Calculated properties

With DFT (r2SCAN), we obtain for a Zn atom (bonded to 4 O; 3.88 Å from the defect) at an O vacancy holding one H (charge +1; as H on metal; the missing O was bonded to 1 Ga and 2 Zn; nearest metals Ga at 1.7 Å, Zn at 1.9 Å, Zn at 2.1 Å, Ga at 3.2 Å and Zn at 3.2 Å) in amorphous oxide of Ga and Zn in the atomic ratio 1:5 (remark: not checked against measurements; a learned potential made the glass; without the cell's charged background, about 0.2 eV higher per unit of positive charge; with the core hole its sign may differ) a Zn 1s XPS binding energy shift (initial-state approximation) referenced to the mean of all Zn sites in the defect-free film of -0.30 eV and a Zn 1s binding energy shift without final-state effects, relative to the same atom in the absence of the defect of -0.13 eV. Calculations on a Zn atom (bonded to 4 O; 3.35 Å from the defect) at an O vacancy holding one H (charge -1; as H on metal; the missing O was bonded to 1 In and 2 Zn; nearest metals Zn at 1.7 Å, Zn at 1.9 Å, In at 2.1 Å, Zn at 3.3 Å and Zn at 3.5 Å) in amorphous oxide of In and Zn in the atomic ratio 1:1 with DFT (r2SCAN) (remark: not checked against measurements; a learned potential made the glass; it may ionize in a larger cell; metals trap two of the electrons, and in HSE06 such forms are almost never as stable as charge +1; without the cell's charged background, about 0.2 eV higher per unit of positive charge; with the core hole its sign may differ) yield a Zn 1s XPS binding energy shift (initial-state approximation) referenced to the mean of all Zn sites in the defect-free film of -0.14 eV and a Zn 1s binding energy shift without final-state effects, relative to the same atom in the absence of the defect of 0.06 eV. Calculations on a Zn atom (neighbours O at 1.96, 1.99, 2.04 and 2.17 Å; nearest metal Zn at 3.00 Å; 2.27 Å from the defect) at interstitial H (charge +1; as a hydroxyl; nearest metals Zn at 2.3 Å, Zn at 2.5 Å, Ga at 2.6 Å, Zn at 2.8 Å and Zn at 2.9 Å) in amorphous oxide of Ga and Zn in the atomic ratio 1:2 with DFT (r2SCAN) (remark: not checked against measurements; a learned potential made the glass; without the cell's charged background, about 0.2 eV higher per unit of positive charge; with the core hole its sign may differ) yield a Zn 1s XPS binding energy shift (initial-state approximation) referenced to the mean of all Zn sites in the defect-free film of 0.16 eV and a Zn 1s binding energy shift without final-state effects, relative to the same atom in the absence of the defect of 0.72 eV. With DFT (r2SCAN), we obtain for a Zn atom (bonded to 4 O; to 5 O without the defect; 3.95 Å from the defect) at an O vacancy holding one H (charge +1; as H on metal; the missing O was bonded to 1 Ga and 3 Zn; nearest metals Zn at 1.8 Å, Zn at 2.0 Å, Zn at 2.3 Å, Ga at 2.9 Å and Zn at 3.4 Å) in amorphous In-Ga-Zn oxide (In:Ga:Zn = 2:1:3) (remark: not checked against measurements; a learned potential made the glass; without the cell's charged background, about 0.2 eV higher per unit of positive charge; with the core hole its sign may differ) a Zn 1s XPS binding energy shift (initial-state approximation) referenced to the mean of all Zn sites in the defect-free film of -0.09 eV and a Zn 1s binding energy shift without final-state effects, relative to the same atom in the absence of the defect of 0.14 eV.